Calculations on monoclinic Ir2CrO7 [P21, No. 4] with r²SCAN+rVV10 yield a calculated band gap Eg of 0.00 eV.
Calculations on tetragonal Co2NaO4 [I41/amd, No. 141] with r²SCAN+U yield a total magnetic moment per atom of 0.00 μB/atom.
Calculations on orthorhombic PtCuO2 [Pmna, No. 53] with r²SCAN+U yield a formation enthalpy of -0.74 eV/atom.
Calculations on tetragonal MnTa2Mg [P4/nmm, No. 129] with r2SCAN (remark: the magnetic order is undecided) yield a total magnetic moment per atom of 0.07 μB/atom.
With r²SCAN+rVV10, we obtain for monoclinic Mn2HTeBr [C2, No. 5] a bulk modulus B0 of 37 GPa.
Calculations on orthorhombic SnScCuS3 [Cmc21, No. 36] with r²SCAN+rVV10 yield a G-modulus of 35 GPa and a Young's modulus of 84 GPa.
Calculations on tetragonal In4Fe2Zn3Te12 [I-42m, No. 121] with r²SCAN+rVV10 yield a bulk modulus B0 of 32 GPa.
With AFQMC on cohesion (with the RPA's size correction), we obtain for orthorhombic disilicon dinitride oxide [Cmc21, No. 36] an auxiliary-field QMC cohesive energy E_coh of 6.23 eV/atom and a correlation share of E_coh of 34 %.
With r2SCAN, we obtain for the (101) surface of K4PbO3(O2) [P-1] a surface energy per unit area of 0.33 J m-2.
With r²SCAN+rVV10, we obtain for monoclinic Cr2GeTe3 [P21/m, No. 11] a calculated density of 6.11 g/cm3, a ΔE vs. competing phases of 59 meV/atom, an atomization energy per atom of 3.50 eV/atom and a D(EF) of 0.30 per eV per atom.
Calculations on tetragonal CoMgTe3 [P4/mmm, No. 123] with r²SCAN+rVV10 yield a largest atomic magnetic moment of 1.47 Bohr magnetons, a net magnetization of 0.16 T, an absolute value of the spin polarization at EF of 3 % and an E(lowest non-FM order) − E(FM) of 43 meV per magnetic atom.
Calculations on monoclinic Co2MnAs2 [P21/m, No. 11] with r²SCAN+rVV10 yield a calculated density of 7.86 g/cm3, an atomization energy per atom of 4.07 eV/atom and a D(EF) of 0.427 per eV per atom.
With r2SCAN, we obtain for Zn3WO6 [C2] a calculated density of 6.84 g/cm3, a ΔE vs. competing phases of 71 meV/atom and an atomization energy per atom of 4.81 eV/atom.
Calculations on monoclinic NbMn3O6 [C2/c, No. 15] with r2SCAN yield a largest atomic magnetic moment of 3.95 Bohr magnetons, a net magnetization of 0.00 T, an absolute value of the spin polarization at EF of 0.00 % and an E(lowest non-FM order) − E(FM) of -14.5 meV per magnetic atom.
Calculations on triclinic Al2O5C [P-1, No. 2] with HSE06+D3 yield a total magnetic moment per atom of 0.00 μB/atom.
Calculations on monoclinic GaCu3Mn6 [C2, No. 5] with r2SCAN yield a largest atomic magnetic moment of 3.86 Bohr magnetons, a net magnetization of 0.32 T, an absolute value of the spin polarization at EF of 15 % and an E(lowest non-FM order) − E(FM) of -85 meV per magnetic atom.
Calculations on orthorhombic TaHfBC [Cmcm, No. 63] with r2SCAN yield a formation enthalpy of -0.92 eV/atom.
Calculations on hexagonal AcAs [P63/mmc, No. 194] with r²SCAN+rVV10 yield a bulk modulus B0 of 61 GPa.
Calculations on orthorhombic Ti8Fe2O19 [Amm2, No. 38] with r²SCAN+U yield a total magnetic moment per atom of 0.00 μB/atom.
With r²SCAN+rVV10, we obtain for RuWO5 [C2/m] (remark: the magnetic order is undecided) a largest atomic magnetic moment of 0.96 Bohr magnetons, a net magnetization of 0.04 T and an absolute value of the spin polarization at EF of 48 %.
Calculations on cubic Al3Rb3Si20 [Pm-3n, No. 223] with LAK yield a formation enthalpy of -0.04 eV/atom.
With r2SCAN, we obtain for hexagonal Mn3Ti2Zr3 [P6mm, No. 183] a formation enthalpy of -0.06 eV/atom.
Calculations on tetragonal MoNaO2 [I41/amd, No. 141] with r²SCAN+U yield a formation enthalpy of -1.87 eV/atom.
With r2SCAN, we obtain for orthorhombic manganese disilicide [Cmcm, No. 63] a total magnetic moment per atom of 0.00 μB/atom.
With r2SCAN, we obtain for MnPtCu [Pmmm] a largest atomic magnetic moment of 4.02 Bohr magnetons, a net magnetization of 0.00 T, an absolute value of the spin polarization at EF of 3 % and an E(lowest non-FM order) − E(FM) of -191.7 meV per magnetic atom.
With r²SCAN+rVV10, we obtain for TiGe2N4 [P-3m1] a total magnetic moment per atom of 0.00 μB/atom.
Calculations on the cubic trimagnesium diantimonide (111) surface with r2SCAN yield a surface energy per unit area of 0.43 J m-2.
As measured, SrI2 (Pbca) has a density of 4.437 g/cm³ and a cohesive energy of 3.23 eV per atom (heats of formation). Calculations on SrI2 [Pbca] with r2SCAN yield a calculated density of 4.43 g/cm3, a ΔE vs. competing phases of 9 meV/atom and an atomization energy per atom of 3.38 eV/atom.
With r²SCAN+U, we obtain for triclinic MnGeBO5 [P-1, No. 2] a calculated direct band gap of 1.82 eV.
With r²SCAN+rVV10, we obtain for CuPd2Te2 [C2] a calculated band gap Eg of 0.00 eV.
With r²SCAN+rVV10, we obtain for orthorhombic holmium oxide bromide [Pmmn, No. 59] a formation enthalpy of -3.23 eV/atom.
Calculations on hexagonal Os3ReCe2 [P63/mmc, No. 194] with r2SCAN yield a calculated density of 15.68 g/cm3, a ΔE vs. competing phases of -16 meV/atom, an atomization energy per atom of 6.87 eV/atom and a D(EF) of 1.22 per eV per atom.